Calculated properties

Compound & Space group & System & Method & Remark & Result \\
\hline
Al(N(CH3)2)I2 adsorbed on Al-terminated θ-CuAl2(001) & - & - & rev-vdW-DF2 & this method missed its lab check on binding energies & free energy of adsorption with harmonic vibrational contributions at 200 °C and 10 Pa -0.92 eV; free energy of adsorption with harmonic vibrational contributions at 300 °C and 10 Pa -0.62 eV; free energy of adsorption with harmonic vibrational contributions at 400 °C and 10 Pa -0.33 eV \\
the reaction cyclo[C(CHCH2)CHCHCHCHCH]* → cyclo[C(CHCH)CHCHCHCHCH]* + H* on Mo(110) & - & - & RPBE//rev-vdW-DF2 & - & activation energy from the adsorbed reactant 0.66 eV; E$_a$,app (from the gas-phase reactant) -1.22 eV \\
cubic strontium titanate & Pm$\bar{3}$m, #221 & Ge incorporated on the Sr sublattice (GeSr) & r2SCAN meta-GGA & - & nearest-neighbour Ge–O distance, charge state +2 1.85 Å; magnitude of the Ge displacement from its lattice site for defect charge +2 1.18 Å; nearest-neighbour Ge–O distance, charge state 0 2.00 Å; magnitude of the Ge displacement from its lattice site for defect charge 0 0.76 Å \\
oxygen-deficient ferroelectric o-phase HfO$_2$ (Pca2_1), uncompensated, O-site vacancy fraction 1.56% & - & (111) film at 0% biaxial strain, Hf32O63 cell, uniform polarization reversal with oxygen crossing the cation planes, through Pbcm & r²SCAN+rVV10 & - & mean anion–cation relative displacement 0.690 Å; effective charge of an anion over its travel -2.05 e \\
non-crystalline In–Ga–Zn oxide with [In]:[Ga]:[Zn] = 3:1:1 & - & In atom (with a share of the trapped electrons; neighbours O at 2.14, 2.15, 2.31 and 2.33 Å; nearest metal In at 3.04 Å; 2.55 Å from the defect) at interstitial H (charge -1; as a hydroxyl; nearest metals In at 2.5 Å, In at 2.6 Å, In at 2.7 Å, Zn at 2.8 Å and In at 2.8 Å) & LAK on r²SCAN geometries & such values missed their lab check, which had only other elements; a learned potential made the glass; metals trap two of the electrons, and in HSE06 such forms are almost never as stable as charge +1; includes a lasting rearrangement of the glass & quadrupole coupling constant C_Q of ¹¹⁵In -421 MHz; electric field gradient asymmetry parameter 0.30 \\
amorphous In-Zn oxide (In:Zn = 2:1) & - & In atom (with a share of the trapped electrons; neighbours O at 2.05, 2.18, 2.19 and 2.30 Å; nearest metal In at 2.83 Å; 2.03 Å from the defect) at an O vacancy (charge 0; the missing O was bonded to 3 In; nearest metals In at 1.6 Å, In at 2.0 Å, In at 2.3 Å, In at 3.6 Å and In at 3.6 Å) & r²SCAN ΔSCF & not checked against measurements; a learned potential made the glass; it may ionize in a larger cell & ΔBE(In 3d) relative to the In mean in the defect-free film -0.34 eV \\
non-crystalline In–Ga–Zn oxide with [In]:[Ga]:[Zn] = 3:2:1 & - & O atom (bonded to 2 Ga and 1 Zn at 1.83 to 2.03 Å), defect-free, quenched sample 2 & LAK on r²SCAN geometries & such values missed their lab check; a learned potential made the glass & ¹⁷O quadrupolar coupling constant C_Q 4.97 MHz \\
clean CoSi$_2$(111) terminated by a Si-Co-Si trilayer & - & butanethiol adsorbed, 1.10 nm² cell, gas at 10 Pa & transition-state theory on rev-vdW-DF2//r²SCAN+rVV10 & not checked against measurements & base-10 logarithm of the equilibrium fractional coverage of the intact adsorbate at 250 °C, without reactions -3.8 \\